Computed values

Q: What does r2SCAN give for AlZn2 (I4/mmm, No. 139)?
A: The density of electronic states at εF is 0.28 per eV per atom.

Q: What does r2SCAN give for FeW2B2 (Immm, No. 71)?
A: The density of electronic states at εF is 0.41 per eV per atom.